TiN(100) (clean surface), P atom (bonded to 3 H, and to Ti of the surface) of intact adsorbed PH3, surface coverage 0.86 nm⁻² by RPBE ΔSCF on r2SCAN+rVV10 geometries (remark: not checked against measurements) -> P 2p3/2 CLS relative to P coordinated to 3 H in an isolated PH<sub>3</sub> molecule, with the pre-adsorption surface work function added -2.73 eV
NiAl(110) (clean surface), P atom (bonded to 2 Ni and 2 Al of the surface) of reacted PCl3 (split into P (on Al and Ni) and 3 × Cl (on Al and Ni)), surface coverage 1.08 nm⁻² by r2SCAN ΔSCF on r2SCAN+rVV10 geometries (remark: not checked against measurements; other products may be lower) -> P 2p3/2 CLS relative to P coordinated to 3 Cl in an isolated PCl<sub>3</sub> molecule, with the pre-adsorption surface work function added -7.18 eV, initial-state P 2p3/2 binding energy shift (vs. P bound to 3 Cl in gaseous PCl<sub>3</sub>, work function of the adsorbate-free surface added) -3.26 eV, final-state (FS) term of the P 2p3/2 CLS (ref. P bound to 3 Cl in PCl<sub>3</sub> gas, adsorbate-free surface WF added) -3.92 eV
bare CoSi2(111), ending in a Si-Co-Si trilayer, P atom (bonded to 3 H, and to Co of the surface) of intact adsorbed PH3, coverage 0.91 per nm² by RPBE ΔSCF on r2SCAN+rVV10 geometries (remark: not checked against measurements) -> P 2p3/2 CLS relative to P coordinated to 3 H in an isolated PH<sub>3</sub> molecule, with the pre-adsorption surface work function added -1.23 eV
SiO<sub>2</sub>(101) (α-cristobalite, single SiOH: 4.9 nm⁻²), P atom (in F4P; bonded to 4 F, and to O of the surface) of reacted PF5 (split into F4HOP (with OH from the slab, with no bond to the surface) and F (on Si)), surface coverage 0.61 nm⁻² by PBEsol ΔSCF on r2SCAN+rVV10 geometries (remark: not checked against measurements; other products may be lower) -> P 2p3/2 BE shift from P with 5 bonded F neighbors in PF<sub>5</sub> vapor -1.97 eV
amorphous Al<sub>2</sub>O<sub>3</sub> surface with OH at an areal density of 7.2 nm⁻², P atom (bonded to 3 H, and to Al of the surface) of intact adsorbed PH3, surface coverage 0.90 nm⁻² by PBEsol ΔSCF on r2SCAN+rVV10 geometries (remark: not checked against measurements; one small patch, and a learned potential made the glass; the surface is metastable, as it has a lower form) -> P 2p3/2 BE shift from P with 3 bonded H neighbors in PH<sub>3</sub> vapor -0.02 eV
uncovered (110) face of molybdenum, P atom (bonded to 4 Mo of the surface) of reacted PCl3 (split into P (on Mo) and 3 × Cl (on Mo)), surface coverage 0.89 nm⁻² by PBEsol ΔSCF on r2SCAN+rVV10 geometries (remark: not checked against measurements; other products may be lower) -> P 2p3/2 CLS relative to P coordinated to 3 Cl in an isolated PCl<sub>3</sub> molecule, with the pre-adsorption surface work function added -6.77 eV